crystal & symmetry & case & method & frequency at 50% cumulative lattice thermal conductivity for 100 nm grains [1/cm] & frequency at 90% cumulative lattice thermal conductivity for 100 nm grains [1/cm] \\
\hline
Ca3Mg2Cu2P4 & P-3m1 & at 300 K & r2SCAN & 97 & 187 \\
rhombohedral CaMnF₆ & R3̄ & 300 K & r2SCAN+U & 45 & 305 \\
orthorhombic RbAuO₂ & Cmcm & 600 K & r2SCAN & 130 & 250 \\
rhombohedral Ca₃SF₃ & R3̄ & 300 K & r2SCAN & 86 & 205 \\
HfZr2Ni4Bi2Sb2 & I-42m & at 300 K & r2SCAN & 58 & 141 \\
rhombohedral Y₆TeO₁₂ & R3̄ & 300 K & r2SCAN & 84 & 205 \\
trigonal Sr₃Ga₃Ge₂TaO₁₄ & P321 & 300 K & r2SCAN & 57 & 262 \\
BiMgIO6 & P312 & at 300 K & r2SCAN & 77 & 387 \\
Ba3Te2O9 & R-3c & at 300 K & r2SCAN & 85 & 357 \\
cubic MoO₂ & Fm3̄m & 600 K & r2SCAN+U & 190 & 499 \\
rhombohedral Sr₃CaMnO₆ & R3̄c & 300 K & r2SCAN+U & 95 & 276 \\
cubic CeRu₄P₁₂ & Im3̄ & 600 K & r2SCAN & 127 & 262 \\
triclinic MgMo₂O₂(PO₄)₂ & P1̄ & 600 K & r2SCAN+U & 101 & 344 \\
Ag2PdPt3S8 & P2/m & at 300 K & r2SCAN & 58 & 161 \\
monoclinic Ba₂VSe₄ & P2₁/m & 600 K & r2SCAN+rVV10 & 35 & 182 \\
CaFe2O4 & Cmcm & at 600 K & r2SCAN+U & 115 & 324 \\
monoclinic Sr₄Zr₄O₁₁ & Pm & 300 K & r2SCAN & 76 & 387 \\
monoclinic Hg₂ZnTe₃ & Cc & 300 K & r2SCAN+rVV10 & 23 & 72 \\
monoclinic YMoN₃ & C2/c & 300 K & r2SCAN & 75 & 194 \\
trigonal Pm₂O₃ & P3̄m1 & 600 K & r2SCAN & 87 & 369 \\
CdBeSe2 & Pmc21 & at 600 K & r2SCAN & 51 & 149 \\
orthorhombic SmMnO₃ & Pnma & 600 K & r2SCAN+U & 75 & 422 \\
TmBi2O4I & P4/mmm & at 300 K & r2SCAN & 73 & 312 \\
tetragonal Cu₂FeSnS₄ & I4̄2m & 300 K & r2SCAN & 51 & 102 \\